Crystal & System & Method & Remark & Result \\
\hline
elementary step H₂(ads) + F(ads) → HF(ads) + H(ads) on Ir(111) & - & RPBE//rev-vdW-DF2 & a stray imaginary mode, so a lower structure may lie near; no saddle was found on the path & Ea along the proposed path (from separately adsorbed reactants) 0.02 eV \\
hydroxylated α-Al₂O₃ substrate, (0001) face, bridging OH site density 15.3 nm⁻² & reaction O-H* + B2H6 → O-B2H5* + H2 (first ligand exchange), 1.37 nm² simulation cell & HSE06-D3(BJ)//r2SCAN+rVV10 & not checked against measurements; other bonds change too & reaction energy with both reactants and products at infinite separation 1.06 eV; reaction energy excluding product desorption (separated reactants to adsorbed products) 0.92 eV; E_des (product) 0.14 eV \\
H adatom on Rh(111) precovered with 4.0 CH₃C per nm² & periodic surface cell of 1.01 square nanometres & rev-vdW-DF2 & this method missed its lab check on clean surfaces & ΔEf (vs. H₂(g)) -0.54 eV; weakening of adsorption relative to the clean surface (positive if weaker) -0.02 eV \\
polar orthorhombic (Pca21) ZrO2 with Ca on 3.12% of the cation sites, compensating vacancies on 1.56% of the O sites and uncompensated vacancies on 1.56% of the O sites & stress-free, one quasi-random Zr31CaO62 cell, uniform polarization reversal with the polar and spacer layers swapping roles & HSE06 on r2SCAN+rVV10 geometries & not checked against measurements & polarization switching barrier 37.2 meV per formula unit \\